Calculated properties

With r²SCAN+rVV10, we obtain for the reaction Li(Me2amd)* → Li vacancy + Li(Me2amd)(g) (Me2amd = N,N'-dimethylacetamidinate) at a top Li atom (originally bonded to 5 F) on LiF (100) (1.18 nm² cell) (remark: not checked against measurements) an energy change on desorption of the etch product of 2.40 eV.
With r²SCAN with HSE06 band edges, we obtain for C replacing Hf in monoclinic hafnium oxide (space group P2$_1$/c, no. 14) (in the growth that favours it most, with chemical potentials relative to the elements of -1.89 eV for C and -9.21 eV for Hf) (remark: not checked against measurements) a defect formation energy at the valence band maximum (q = +4) of 1.63 eV, a defect formation energy at the valence band maximum (q = +3) of 0.92 eV, a defect formation energy at the valence band maximum (q = 0) of 2.19 eV, a defect formation energy at the valence band maximum (q = -1) of 6.44 eV, a defect formation energy at the valence band maximum (q = -2) of 10.49 eV and a defect formation energy at the valence band maximum (q = -3) of 15.34 eV.
With DFT-r2SCAN, we obtain for the MnP-type NiSi(010) / 7 atomic planes of N-terminated rock-salt TiN(111) / bcc Mo(110) junction (listed from the bottom up, matched at 5:19:20 surface cells, strained by up to 3%, close-packed rows parallel) (remark: an idealized interface; a lower structure may exist) a net Bader charge on the lower NiSi per unit interface area of 10.1 e/nm², an areal Bader charge density of the TiN of -20.2 e/nm² and a net Bader charge per unit area of the upper Mo of 10.1 e/nm².
With r²SCAN+rVV10, we obtain for the band of the bend of GeH bonded to Ge and two Si (4 modes per cell) at the reacting site before the step H* + H* → H2(g) (at the two atoms of one dimer (Ge-H and Ge-H)) on otherwise pristine 2×1-reconstructed silicon (001) surface (2.4 nm² cell) an intensity-weighted mean harmonic frequency of 571 cm-1 and a harmonic frequency of the deuterated isotopologue (D replacing H) of 407 cm-1.